According to r2SCAN+rVV10, a (100) slab of K2CuCl5 in Pnma (remark: perhaps lowered by a distortion) has a surface energy of 0.2 J/m2.
According to r²SCAN, a (210) slab of Y3GaN in Pm-3m has a surface energy of 1.5 J/m2.
At the r²SCAN level, a (0001) slab of Sc2NH in P3m1 shows a surface energy of 0.9 J/m2.
According to r²SCAN, the (100) surface of PdSi in P213 has a surface energy of 0.4 J/m2.
At the r²SCAN level, the (001) surface of Ti2VPd in P4/mmm shows a surface energy of 1.9 J/m2.
According to r²SCAN, a (102) slab of Pd5HgSb in P4/mmm has a surface energy of 1.2 J/m2.
According to r²SCAN, a (210) slab of inverse Heusler Fe2CoSi in F-43m has a surface energy of 2.5 J/m2.
According to r2SCAN+rVV10, a (11-20) slab of K2Ga4O7 in P-31m has a surface energy of 1.2 J/m2.
At the r²SCAN level, a (11-1) slab of Ag4In4WO4(SeO4)7 in Cm (remark: perhaps lowered by a distortion) shows a surface energy of 0.5 J/m2.
At the r2SCAN+rVV10 level, a (010) slab of Cu2CdGeTeSe3 in Cm shows a surface energy of 0.6 J/m2.
At the r2SCAN+rVV10 level, a (100) slab of β-P4S5 shows a surface energy of 0.2 J/m2.
At the r2SCAN+rVV10 level, a (101) slab of Gd4PbSb2 in I-42d shows a surface energy of 1.2 J/m2.